Computed values

We ran RPBE on an O vacancy near the interface of an amorphous SiO₂ layer on a MoS₂ monolayer (4.5 Å into the amorphous SiO2 from interface 1, total charge 0, reaction: Si-Si + H2O → Si-OH + H-Si) (remark: one path at one site in one model; may include a change elsewhere in the stack; not checked against measurements) and found that its energy at the top of the minimum-energy path relative to the unreacted neutral site and isolated H₂O is 2.22 eV.